DFT results

## amorphous InGaZnO4 of low density (5.24 g/cm³), In atom (neighbours O at 2.05, 2.07, 2.11, 2.15 and 2.17 Å; nearest metal Zn at 3.05 Å; 3.72 Å from the defect) at interstitial H (charge 0; as H on metal; nearest metals Zn at 1.8 Å, In at 2.7 Å, In at 3.0 Å, Zn at 3.4 Å and Zn at 3.5 Å)
r²SCAN results
remark: a learned potential made the glass; this method's Ga and In couplings were 30 to 70% too small in two measured radicals; the isotropic part lacks core polarization; this form is never the stable one in HSE06
isotropic ¹¹⁵In hyperfine coupling: -37.9 MHz
principal ¹¹⁵In hyperfine value (smallest in size): -37.3 MHz
principal ¹¹⁵In hyperfine value (middle in size): -37.5 MHz
principal ¹¹⁵In hyperfine value (largest in size): -38.8 MHz